Computed values

trigonal Pt3Ag2Cu (P-3m1, #164), under uniaxial strain of +1% in the [11-20] direction
functional: r²SCAN
average lateral strain: -0.319 %

trigonal Al3PAs2 (P3m1, #156), under uniaxial strain of +2% in the [1-100] direction
functional: r²SCAN
average lateral strain: -0.472 %

hexagonal Cu5Si (P-62m, #189), under uniaxial strain of -2% in the [11-20] direction
functional: r²SCAN
average lateral strain: 0.866 %

trigonal AlSiP (P3m1, #156), under uniaxial strain of -1.5% in the [0001] direction
functional: r²SCAN
average lateral strain: 0.291 %

rhombohedral LaFeO3 (R-3c, #167), under uniaxial strain of -2% in the [0001] direction
functional: r²SCAN
average lateral strain: 0.451 %

Y2Sc2AlN5 (R3m), -1% uniaxial strain along [1-100]
functional: HSE
average lateral strain: 0.260 %

trigonal PtSeTe (P-3m1, #164), under uniaxial strain of -0.75% in the [1-100] direction
functional: r2SCAN+D3(BJ)
average lateral strain: 0.327 %

tetragonal Fr2NbSeCl5 (I4mm, #107), under uniaxial strain of -3% in the [001] direction
functional: r²SCAN
average lateral strain: 1.018 %

tetragonal ordered In0.25Ga0.5Al0.25Sb (I-4, #82), under uniaxial strain of +2% in the [110] direction
functional: r²SCAN
average lateral strain: -0.488 %

trigonal ordered In0.5Al0.5N (P3m1, #156), under uniaxial strain of -1.6% in the [1-100] direction
functional: r²SCAN
average lateral strain: 0.423 %

A-La2O3, under uniaxial strain of +3% in the [11-20] direction
functional: r²SCAN
average lateral strain: -1.154 %

rhombohedral YWN3 (R3c, #161), under uniaxial strain of -2% in the [11-20] direction
functional: r²SCAN
average lateral strain: 0.899 %

SiAsS (P-1), +1.2% uniaxial strain along [100]
functional: HSE06+D3
average lateral strain: -0.226 %

tetragonal VCo3Al2 (P4/mmm, #123), under uniaxial strain of -1.2% in the [001] direction
functional: GGA-PBEsol
average lateral strain: 0.486 %

trigonal AcScTeO6 (P312, #149), under uniaxial strain of +1% in the [0001] direction
functional: HSE
average lateral strain: -0.241 %

trigonal LiI (P-3m1, #164), under uniaxial strain of +1% in the [1-100] direction
functional: HSE06+D3
average lateral strain: -0.435 %

InGa3PSb3 (P3m1), -3% uniaxial strain along [1-100]
functional: r²SCAN
average lateral strain: 0.752 %

NiSnF6 (R-3), -1% uniaxial strain along [0001]
functional: HSE
average lateral strain: 0.537 %

tetragonal ordered Mg0.5Zn0.5S (I-42d, #122), under uniaxial strain of +1% in the [110] direction
functional: HSE
average lateral strain: -0.329 %

wurtzite InAs (P63mc), +0.8% uniaxial strain along [0001]
functional: r²SCAN
average lateral strain: -0.167 %

LiO (P-62m), +3% uniaxial strain along [1-100]
functional: r²SCAN
average lateral strain: -0.420 %

NiSn (P63/mmc), -1.5% uniaxial strain along [0001]
functional: r²SCAN
average lateral strain: 0.485 %

tetragonal perovskite SrRuO3 (I4/mcm, #140), under uniaxial strain of +1% in the [001] direction
functional: r²SCAN
average lateral strain: -0.303 %

TaIrRhZn (I-4m2), +1.5% uniaxial strain along [001]
functional: r²SCAN
average lateral strain: -0.603 %